Relaxed structures from a DFT study of a free-standing (111) film of 5 cation layers cut from polar orthorhombic (Pca21) HfO2; polar axis c, with 1 × (O replaced by 2 Cl) on each face per 45 Å² cell

They can include metastable forms, forms that only their symmetry keeps from distorting, and reference structures, such as a clean host or a free molecule. Many lattices were held, and may come from another functional. Learned potentials proposed many of the starting structures, and made any amorphous part.

A film (4 Cl, 20 Hf and 38 O atoms), relaxed in r2SCAN+rVV10:
62
Lattice="7.1084 0 0 3.5377 6.319 0 0 0 31" pbc="T T F"
Cl 2.991 4.152 7.016
Cl 5.583 5.867 7.996
O 3.566 2.225 9.135
O 7.034 2.38 9.091
O 8.7 5.766 9.061
Hf 3.389 4.479 9.349
Hf 5.323 1.373 9.621
Hf 1.738 1.478 9.795
Hf 7.11 4.523 9.81
O 8.92 3.584 10.296
O 5.181 3.896 10.26
O 0.166 0.049 10.389
O 3.193 0.085 10.609
O 5.305 1.524 11.61
O 1.613 1.595 11.816
O 7.084 4.24 11.914
O 3.472 4.391 12.166
Hf 7.075 0.242 12.506
Hf 5.252 3.445 12.536
Hf 3.482 0.311 12.615
Hf 8.859 3.477 12.643
O 8.77 5.765 13.149
O 5.299 5.725 13.178
O 3.524 2.181 13.42
O 6.937 2.153 13.462
O 5.23 3.629 14.615
O 8.818 3.617 14.659
O 7.042 0.031 14.88
O 3.495 0.065 14.939
Hf 7.022 2.33 15.48
Hf 3.494 2.363 15.52
Hf 5.237 5.49 15.481
Hf 8.818 5.523 15.52
O 1.698 1.469 16.061
O 5.26 1.503 16.12
O 7.021 4.237 16.341
O 3.501 4.224 16.386
O 8.904 5.7 17.539
O 5.207 5.672 17.581
O 3.432 2.129 17.822
O 7.069 2.088 17.851
Hf 1.711 1.223 18.386
Hf 6.98 4.376 18.358
Hf 5.227 1.293 18.494
Hf 3.478 4.408 18.464
O 5.259 3.462 18.835
O 8.755 3.614 19.087
O 7.119 6.258 19.184
O 6.997 0.01 19.39
O 2.001 1.449 20.391
O 5.027 1.485 20.612
O 3.55 3.958 20.74
O 6.919 4.268 20.705
Hf 3.456 0.055 21.205
Hf 8.73 3.33 21.191
Hf 6.979 0.16 21.379
Hf 5.342 3.374 21.651
O 7.14 2.086 21.939
O 8.805 5.472 21.909
O 5.165 5.628 21.865
Cl 3.148 1.986 23.004
Cl 5.741 3.701 23.984
